First-principles data

Q: What does PBEsol ΔSCF on r2SCAN geometries give for a pair made of Cl incorporated on the O sublattice and the H interstitial in baddeleyite (zirconium dioxide) (charge 0, on the O site with 3 Zr at 2.05 to 2.16 Å, atom: Zr with 6 O at 2.05 to 2.35 Å, 1 H at 2.14 Å and 1 Cl at 2.77 Å, 2.1 Å from the defect) (remark: such values missed their lab check, which had only other elements)?
A: The change in zirconium 3d binding energy from its perfect-crystal value is 0.12 eV.